Simulation summary

1. Cd6STe5 (C222), neutral Te vacancy (site 1 of 3), 24-atom cell: mBEEF calculated widest gap near the Fermi level 1.358 eV, calculated gap between filled and empty levels 1.358 eV
2. Mo7Ag (P4/mmm), neutral Mo vacancy (site 1 of 3), 32-atom cell: HSE density of states within about 0.4 eV of the Fermi level 0.635 states/eV per atom